Computed values

H_i defect in amorphous In-Hf-Zn oxide, cation ratio In:Hf:Zn = 3:1:2, structure 1, 145 atoms per cell / HSE06 + transition-state theory with r²SCAN prefactors (remark: a learned potential made the glass; the activation energy is too high, to judge by measurements on In-Ga-Zn oxides) / log10 of the defect diffusivity in cm²/s, charge +1, 100 °C: -17.0 / log10 of the defect diffusivity in cm²/s, charge +1, 200 °C: -13.8 / log10 of the defect diffusivity in cm²/s, charge +1, 300 °C: -11.7 / log10 of the defect diffusivity in cm²/s, charge +1, 400 °C: -10.3
vacant O site in amorphous InGaZnO4 (270 K/ps quench), structure 8, 168 atoms per cell / HSE06 (relaxed in HSE06) + transition-state theory with r²SCAN prefactors (remark: a learned potential made the glass; not checked against measurements; corrected for the glass's own relaxation) / log10 of the defect diffusivity in cm²/s, charge +2, 100 °C: -17.0 / log10 of the defect diffusivity in cm²/s, charge +2, 200 °C: -13.8 / log10 of the defect diffusivity in cm²/s, charge +2, 300 °C: -11.8 / log10 of the defect diffusivity in cm²/s, charge +2, 400 °C: -10.4
H_i defect in amorphous In-W-Zn oxide, cation ratio In:W:Zn = 3:1:2, sample average / r²SCAN + transition-state theory (remark: a learned potential made the glass; the activation energy is too high, to judge by measurements on In-Ga-Zn oxides) / log10 of the defect diffusivity in cm²/s, charge +1, 100 °C: -17.9 / log10 of the defect diffusivity in cm²/s, charge +1, 200 °C: -14.6 / log10 of the defect diffusivity in cm²/s, charge +1, 300 °C: -12.4 / log10 of the defect diffusivity in cm²/s, charge +1, 400 °C: -10.8
interstitial H in amorphous In-Ga-Mg oxide (In:Ga:Mg = 1:1:1), 154-atom sample no. 3 / HSE06 + transition-state theory with r²SCAN prefactors (remark: a learned potential made the glass; the activation energy is too high, to judge by measurements on In-Ga-Zn oxides) / log₁₀ D_eff (cm² s⁻¹) at 100 °C, accounting for trapping in charge state -1, with the Fermi level at the conduction-band minimum: -21.1 / log₁₀ D_eff (cm² s⁻¹) at 200 °C, accounting for trapping in charge state -1, with the Fermi level at the conduction-band minimum: -16.9 / log₁₀ D_eff (cm² s⁻¹) at 300 °C, accounting for trapping in charge state -1, with the Fermi level at the conduction-band minimum: -14.1 / log₁₀ D_eff (cm² s⁻¹) at 400 °C, accounting for trapping in charge state -1, with the Fermi level at the conduction-band minimum: -12.2
missing oxygen atom in the amorphous In2O3 network, sample average / HSE06 + transition-state theory with r²SCAN prefactors (remark: a learned potential made the glass; not checked against measurements; some of HISS's saddles weren't converged) / log₁₀ D_eff (cm² s⁻¹) at 100 °C, accounting for trapping in charge state 0, with the Fermi level at the conduction-band minimum: -17.4 / log₁₀ D_eff (cm² s⁻¹) at 200 °C, accounting for trapping in charge state 0, with the Fermi level at the conduction-band minimum: -13.9
hydrogen interstitial in a-Ga2O3, structure 3, 180 atoms per cell / DD-PBE0 + transition-state theory with r²SCAN prefactors (remark: a learned potential made the glass; the activation energy is too high, to judge by measurements) / log10 of the defect diffusivity in cm²/s, charge +1, 100 °C: -15.1 / log10 of the defect diffusivity in cm²/s, charge +1, 200 °C: -12.4 / log10 of the defect diffusivity in cm²/s, charge +1, 300 °C: -10.6 / log10 of the defect diffusivity in cm²/s, charge +1, 400 °C: -9.4
interstitial H in amorphous In-Ga-Zn oxide (In:Ga:Zn = 1:3:2), 168-atom sample no. 1 / DD-PBE0 + transition-state theory with r²SCAN prefactors (remark: a learned potential made the glass; the activation energy is too high, to judge by measurements) / log₁₀ D_eff (cm² s⁻¹) at 100 °C, accounting for trapping in charge state -1, with the Fermi level at the conduction-band minimum: -21.9 / log₁₀ D_eff (cm² s⁻¹) at 200 °C, accounting for trapping in charge state -1, with the Fermi level at the conduction-band minimum: -17.5
H interstitial in amorphous In-Sn-O (In:Sn = 5:1), structure 2, 155 atoms per cell / HSE06 + transition-state theory with r²SCAN prefactors (remark: a learned potential made the glass; the activation energy is too high, to judge by measurements on In-Ga-Zn oxides) / log10 of the defect diffusivity in cm²/s, charge +1, 100 °C: -20.7 / log10 of the defect diffusivity in cm²/s, charge +1, 200 °C: -16.7 / log10 of the defect diffusivity in cm²/s, charge +1, 300 °C: -14.2 / log10 of the defect diffusivity in cm²/s, charge +1, 400 °C: -12.4
oxygen vacancy in amorphous gallium–zinc oxide (Ga:Zn atomic ratio 1:5), sample average / DD-PBE0 + transition-state theory with r²SCAN prefactors (remark: a learned potential made the glass; not checked against measurements) / log10 of the defect diffusivity in cm²/s, charge +2, 100 °C: -22.6
an O vacancy in amorphous Ga-Zn oxide (Ga:Zn = 1:1), 162-atom sample no. 4 / HSE06 (relaxed in HSE06) + transition-state theory with r²SCAN prefactors (remark: a learned potential made the glass; not checked against measurements; corrected for the glass's own relaxation) / log10 of the defect diffusivity in cm²/s, charge +2, 100 °C: -25.4 / log10 of the defect diffusivity in cm²/s, charge +2, 200 °C: -20.4